DFT results

formula	space group	functional	remark	theoretical G₀W₀ gap [eV]	measured
SrSbO2Cl	Cmcm	G0W0@r2SCAN	-	5.16	-
Sn6GeO8	F-43m	G0W0@r2SCAN	-	2.84	-
SiTeS	P21/c	G0W0@r2SCAN	-	2.70	-
Tl2ZrBr6	R-3	G0W0@r2SCAN	-	4.51	-
lanthanum gallium oxide	Pm-3m	G0W0@r2SCAN	-	5.04	LaGaO3 (orthorhombic perovskite, Pnma): band gap = 4.4 eV
Bi2Sn2S5	P-3m1	G0W0@r2SCAN	-	0.82	-
Ag2CdSiSe2S2	C2	G0W0@r2SCAN	-	1.90	-
Ho4O4S3	Amm2	G0W0@r2SCAN	4f levels left out	3.64	-